Crystal; Symmetry; System; Method; Shortest interatomic distance to Zn at the core in charge state 0 [Å]; Löwdin charge on Zn at the dislocation core in charge state 0 [e]; Distance from the dislocation core center to the most stable site, q = 0 [Å]; Excess Voronoi volume, in the undecorated dislocation core, of the lowest-energy site for defect charge 0 [%]
GaSb (gallium antimonide); F-43m; Zn interstitial at the Sb-core 30° Shockley partial dislocation, Burgers vector 1/6⟨112⟩, line along ⟨110⟩, glide plane (111), core structure: glide set, with its core atoms paired along the line, one defect per 17.3 Å of line; r²SCAN; 2.52; 1.10; 1.3; 3.4